Computed values

compound  space group  theory  result
tetragonal Na₄HgI₄  I4/m  r2SCAN+rVV10  mean Bader basin volume (Na) 10.2 Å³; mean Bader basin volume (Hg) 50.8 Å³; mean Bader basin volume (I) 57.1 Å³
monoclinic SrNiRuO₆  C2  r2SCAN+U  mean Bader basin volume (Sr) 17.5 Å³; mean Bader basin volume (Ni) 6.6 Å³; mean Bader basin volume (Ru) 9.4 Å³; mean Bader basin volume (O) 13.8 Å³
hexagonal Sc₈CoAl₃  P6₃mc  r2SCAN  mean Bader basin volume (Sc) 13.7 Å³; mean Bader basin volume (Co) 32.4 Å³; mean Bader basin volume (Al) 35.5 Å³
tetragonal Zr₂Pd₉In  P4/mmm  r2SCAN  mean Bader basin volume (Zr) 12.4 Å³; mean Bader basin volume (Pd) 16.9 Å³; mean Bader basin volume (In) 14.9 Å³
tetragonal Hf₅Rh₄Cu  P4/mmm  r2SCAN  mean Bader basin volume (Hf) 13.7 Å³; mean Bader basin volume (Rh) 21.2 Å³; mean Bader basin volume (Cu) 17.9 Å³
Ca3Ir2C  C2/c  r2SCAN  mean Bader basin volume (Ca) 14.7 Å³; mean Bader basin volume (Ir) 34.5 Å³; mean Bader basin volume (C) 14.9 Å³
NZP-type SrZr₄(PO₄)₆  -  r2SCAN  mean Bader basin volume (Sr) 19.2 Å³; mean Bader basin volume (Zr) 10.1 Å³; mean Bader basin volume (P) 2.7 Å³; mean Bader basin volume (O) 17.0 Å³
trigonal BaGe₂  P-3m1  r2SCAN  mean Bader basin volume (Ba) 28.2 Å³; mean Bader basin volume (Ge) 27.8 Å³
monoclinic CuCdAlS₃  Cm  r2SCAN  mean Bader basin volume (Cu) 14.1 Å³; mean Bader basin volume (Cd) 19.6 Å³; mean Bader basin volume (Al) 5.4 Å³; mean Bader basin volume (S) 27.9 Å³
CaMg13  Fm-3c  r2SCAN  mean Bader basin volume (Ca) 20.9 Å³; mean Bader basin volume (Mg) 22.0 Å³
monoclinic C₅H₇N₃O₃  P2₁/c  r2SCAN+rVV10  mean Bader basin volume (C) 9.7 Å³; mean Bader basin volume (H) 4.3 Å³; mean Bader basin volume (O) 16.1 Å³; mean Bader basin volume (N) 11.8 Å³
orthorhombic Nb₂WO₇F  Cmmm  r2SCAN+U  mean Bader basin volume (Nb) 8.8 Å³; mean Bader basin volume (W) 9.3 Å³; mean Bader basin volume (O) 13.1 Å³; mean Bader basin volume (F) 12.7 Å³
orthorhombic RaSrCu₃AmO₇  Pmm2  r2SCAN+U  mean Bader basin volume (Ra) 24.4 Å³; mean Bader basin volume (Sr) 17.0 Å³; mean Bader basin volume (Cu) 10.6 Å³; mean Bader basin volume (Am) 15.4 Å³; mean Bader basin volume (O) 12.3 Å³
monoclinic C₁₇H₁₇N₃Zn  C2/c  r2SCAN+rVV10  mean Bader basin volume (N) 13.5 Å³; mean Bader basin volume (H) 6.8 Å³; mean Bader basin volume (Zn) 12.9 Å³; mean Bader basin volume (C) 10.5 Å³
tetragonal MgV₄Ir₅  P4/mmm  r2SCAN  mean Bader basin volume (Mg) 5.1 Å³; mean Bader basin volume (V) 8.9 Å³; mean Bader basin volume (Ir) 19.9 Å³
orthorhombic SnCO₃  Pnma  r2SCAN  mean Bader basin volume (Sn) 22.7 Å³; mean Bader basin volume (C) 2.9 Å³; mean Bader basin volume (O) 14.9 Å³
orthorhombic V₂Pd₅Au  Pbam  r2SCAN  mean Bader basin volume (V) 10.3 Å³; mean Bader basin volume (Pd) 16.2 Å³; mean Bader basin volume (Au) 18.5 Å³
SrLa8  I4/mmm  r2SCAN  mean Bader basin volume (Sr) 26.2 Å³; mean Bader basin volume (La) 40.2 Å³
monoclinic CaCd₂TeO₆  P2₁/c  r2SCAN  mean Bader basin volume (Ca) 11.3 Å³; mean Bader basin volume (Cd) 14.7 Å³; mean Bader basin volume (Te) 8.4 Å³; mean Bader basin volume (O) 13.1 Å³
monoclinic C₁₀H₁₄O₄Pd  P2₁/c  r2SCAN+rVV10  mean Bader basin volume (Pd) 18.2 Å³; mean Bader basin volume (H) 6.3 Å³; mean Bader basin volume (C) 9.0 Å³; mean Bader basin volume (O) 14.6 Å³
monoclinic PtSeS  P2₁/m  r2SCAN+rVV10  mean Bader basin volume (Pt) 16.9 Å³; mean Bader basin volume (Se) 22.5 Å³; mean Bader basin volume (S) 20.9 Å³
tetragonal Cs₂MnI₂Br₄  I4/mmm  r2SCAN+U+rVV10  mean Bader basin volume (Cs) 38.1 Å³; mean Bader basin volume (Mn) 11.2 Å³; mean Bader basin volume (I) 43.8 Å³; mean Bader basin volume (Br) 35.8 Å³
rhombohedral Hf₂Al₄C₅  R-3m  r2SCAN  mean Bader basin volume (Hf) 11.2 Å³; mean Bader basin volume (Al) 4.3 Å³; mean Bader basin volume (C) 18.1 Å³
tetragonal NbMoRu  P4/nmm  r2SCAN  mean Bader basin volume (Nb) 13.4 Å³; mean Bader basin volume (Mo) 16.6 Å³; mean Bader basin volume (Ru) 17.7 Å³
BiGaTeO6  P312  r2SCAN  mean Bader basin volume (Bi) 17.9 Å³; mean Bader basin volume (Ga) 7.0 Å³; mean Bader basin volume (Te) 8.5 Å³; mean Bader basin volume (O) 13.7 Å³
monoclinic NaAuGeTe₃  P2₁/m  r2SCAN+rVV10  mean Bader basin volume (Na) 11.0 Å³; mean Bader basin volume (Au) 25.8 Å³; mean Bader basin volume (Ge) 21.2 Å³; mean Bader basin volume (Te) 39.5 Å³
Zr3TeCl7  P3m1  r2SCAN+rVV10  mean Bader basin volume (Zr) 14.1 Å³; mean Bader basin volume (Te) 41.1 Å³; mean Bader basin volume (Cl) 30.7 Å³
hexagonal LaPt₄Al₆  P-6m2  r2SCAN  mean Bader basin volume (La) 20.8 Å³; mean Bader basin volume (Pt) 31.4 Å³; mean Bader basin volume (Al) 6.8 Å³
orthorhombic SnS  Amm2  r2SCAN+rVV10  mean Bader basin volume (Sn) 23.1 Å³; mean Bader basin volume (S) 28.2 Å³
tetragonal MgMn₂RuC  P4/mmm  r2SCAN  mean Bader basin volume (Mg) 5.7 Å³; mean Bader basin volume (Mn) 14.3 Å³; mean Bader basin volume (Ru) 21.6 Å³; mean Bader basin volume (C) 9.9 Å³
tetragonal LaPdBeN  P4/nmm  r2SCAN  mean Bader basin volume (La) 19.9 Å³; mean Bader basin volume (Pd) 21.9 Å³; mean Bader basin volume (Be) 2.1 Å³; mean Bader basin volume (N) 17.0 Å³
monoclinic Rb₃Tl₂US₆  C2/m  r2SCAN+rVV10  mean Bader basin volume (Rb) 27.9 Å³; mean Bader basin volume (Tl) 27.3 Å³; mean Bader basin volume (U) 17.9 Å³; mean Bader basin volume (S) 31.4 Å³